free-standing (100) slab of monoclinic (P21/c) HfO2 with 6 cation layers, with 1 NH3 taken up on each face per 27 Å² cell
functional: r2SCAN+rVV10
remark: not checked against measurements
bond length averaged over cation layer 1 as counted from each of the two surfaces: 2.104 Å
bond length averaged over cation layer 2 as counted from each of the two surfaces: 2.122 Å
bond length averaged over cation layer 3 as counted from each of the two surfaces: 2.125 Å

unsupported 6-cation-layer ZrO2 (110) slab cleaved from the tetragonal P42/nmc phase, indexed on a 3.6 × 3.6 × 5.2 Å cell, with 3 H2O taken up on each face per 26 Å² cell
functional: r2SCAN+rVV10
remark: not checked against measurements
bond length averaged over cation layer 1 as counted from each of the two surfaces: 2.201 Å
bond length averaged over cation layer 2 as counted from each of the two surfaces: 2.137 Å
bond length averaged over cation layer 3 as counted from each of the two surfaces: 2.161 Å

unsupported (11-20) slab of corundum-type α-Al2O3 (space group R-3c) containing 6 cation layers, indexed on a 4.8 × 4.8 × 13.0 Å cell, with 1 H2O taken up on each face per 36 Å² cell
functional: r2SCAN+rVV10
remark: not checked against measurements
bond length averaged over cation layer 1 as counted from each of the two surfaces: 1.877 Å
bond length averaged over cation layer 2 as counted from each of the two surfaces: 1.897 Å
bond length averaged over cation layer 3 as counted from each of the two surfaces: 1.899 Å

a free-standing (100) film of 6 cation layers cut from monoclinic (P21/c) Hf0.5Zr0.5O2, Hf and Zr in alternate planes, with 1 × (O replaced by 2 Cl) on each face per 27 Å² cell
functional: r2SCAN+rVV10
remark: not checked against measurements
bond length averaged over cation layer 1 as counted from each of the two surfaces: 2.194 Å
bond length averaged over cation layer 2 as counted from each of the two surfaces: 2.134 Å
bond length averaged over cation layer 3 as counted from each of the two surfaces: 2.134 Å

6-cation-layer free-standing (110) slab of α-PbO2-structured SnO2 (Pbcn), indexed on a 4.7 × 5.7 × 5.2 Å cell, bare
functional: r2SCAN+rVV10
remark: not checked against measurements
bond length averaged over cation layer 1 as counted from each of the two surfaces: 2.048 Å
bond length averaged over cation layer 2 as counted from each of the two surfaces: 2.060 Å
bond length averaged over cation layer 3 as counted from each of the two surfaces: 2.063 Å

freestanding anatase-phase (I41/amd) TiO2 nanosheet with (101) faces and 6 cation layers, bare
functional: r2SCAN+rVV10
remark: not checked against measurements
bond length averaged over cation layer 1 as counted from each of the two surfaces: 1.918 Å
bond length averaged over cation layer 2 as counted from each of the two surfaces: 1.943 Å
bond length averaged over cation layer 3 as counted from each of the two surfaces: 1.944 Å

(-201)-oriented freestanding β-Ga2O3 (C2/m) film 6 cation layers thick, indexed on a 12.2 × 3.0 × 5.8 Å cell, 2×1 cell, with 4 H2O taken up on each face per 45 Å² cell
functional: r2SCAN+rVV10
remark: not checked against measurements
bond length averaged over cation layer 1 as counted from each of the two surfaces: 1.927 Å
bond length averaged over cation layer 2 as counted from each of the two surfaces: 1.925 Å
bond length averaged over cation layer 3 as counted from each of the two surfaces: 1.931 Å